First-principles data

Q: What does r2SCAN+rVV10 give for C$_{3}$ReY$_{3}$ (Cmcm)?
A: The formation energy is -0.54 eV per atom.

Task: estimate the r2SCAN+rVV10 result for a (0001)-oriented K$_{2}$S$_{3}$Te surface (P$\bar{3}$).
Answer: surface energy 0.29 J/m²

Q: What does r2SCAN meta-GGA give for K$_{2}$O$_{3}$Sn$_{2}$ (I2$_{1}$3)?
A: The binding energy of a hydrogen-like donor is 242.1 meV, the orbital radius of a hydrogen-like donor is 3.4 Å and the static permittivity that screens a point charge is 8.8.

Task: estimate the DFT (PBEsol) result for GaHf (Pnma).
Answer: calculated band gap 0.00 eV